{"formula": "BLa3N2O3", "sg": "Pnma", "case": "N antisite on the B site", "xc": "r2SCAN with HSE06 band edges", "remark": "further charges may be stable", "transition level above valence band (+2/0) [eV]": 1.08, "transition level below conduction band (+2/0) [eV]": 1.07}
{"formula": "diamond-cubic Si", "case": "vacancy-assisted diffusion of substitutional Te on Si sites, neutral charge state, unpaired electrons: 2", "xc": "RPA+ on r2SCAN's orbitals", "remark": "If the spin changes on the way, to 0 unpaired electrons, the barrier in r2SCAN could be as low as 1.95 eV; If the spin changes on the way, to 0 unpaired electrons, the barrier in HSE06 could be as low as 1.97 eV; The program warned of lost_moment; this method missed its lab check", "migration barrier (in all three dimensions) [eV]": 2.03}
{"formula": "S4Sc2Sr", "sg": "Pnma", "case": "Zr substituting for Sc, site 4c at 0.08 0.25 0.9", "xc": "r2SCAN with HSE06 band edges", "remark": "further charges may be stable", "unpaired electrons (charge +1)": 0.00, "unpaired electrons (charge 0)": 1}
{"formula": "Al2O3", "sg": "C2/m", "case": "Sb migration by the interstitial mechanism, θ-phase, charge -1", "xc": "r²SCAN", "migration barrier (along [0 1 0]) [eV]": 0.31}
{"formula": "Ga4O9Sr3", "sg": "P-1", "case": "Mg substituting for Ga, site 2i at 0.39 0.17 0.8", "xc": "r2SCAN with HSE06 band edges", "remark": "further charges may be stable", "unpaired electrons (charge 0)": 1, "unpaired electrons (charge -1)": 0.00}
{"formula": "BMg(01-12) surface", "sg": "R-3m", "case": "top layer Mg, then B", "xc": "r²SCAN", "outer atoms move out from slab middle (Mg) [Å]": 0.35}
{"formula": "Nb6O21Sr7(01-12) surface", "sg": "R-3", "case": "top layer a half layer of O, then SrO", "xc": "r²SCAN", "mean surface energy [J/m²]": 1.27, "mean tensile surface stress averaged over directions [N/m]": 0.3}
{"formula": "AlN2Sc", "sg": "Pmc21", "case": "C substituting for N, site 2a at 0 0.18 0.56", "xc": "HSE", "transition level above valence band (+1/0) [eV]": 0.87, "transition level below conduction band (+1/0) [eV]": 3.36, "transition level above valence band (0/-1) [eV]": 1.55, "transition level below conduction band (0/-1) [eV]": 2.67}
{"formula": "Ca0.5Ce0.5Rh2", "sg": "Fd-3m", "case": "substitutionally disordered alloy", "xc": "r²SCAN", "mean nearest neighbour distances (Ca–Ca) [Å]": 3.17, "mean nearest neighbour distances (Ca–Ce) [Å]": 3.27, "mean nearest neighbour distances (Ca–Rh) [Å]": 3.13, "mean nearest neighbour distances (Ce–Ce) [Å]": 3.32, "mean nearest neighbour distances (Ce–Rh) [Å]": 3.10}
{"formula": "As2Rb2Sn(0 1 0) surface", "sg": "Ibam", "case": "top layer Rb, then As, from the bulk band edges", "xc": "r2SCAN+rVV10", "electron affinity [eV]": 1.73}
{"formula": "Ag2P2S11Ti2(1 0 1) surface", "sg": "Pnma", "case": "top layer 2 S, then AgS, from the bulk band edges", "xc": "r2SCAN+rVV10", "electron affinity [eV]": 5.05}
{"formula": "Hg0.633Ru0.367S", "sg": "F-43m", "case": "substitutionally disordered alloy", "xc": "r2SCAN+rVV10", "remark": "The cell didn't keep the structure that is given, since its atoms moved up to 1.6 Å from their sites, so its values are those of a distorted form", "mixing energy [meV/atom]": 101.5, "interaction parameter [eV per shared site]": 0.874, "net spin moment [μB/atom]": 0.00, "density [g/cm³]": 7.51, "volume above Vegard's law [%]": -2.3}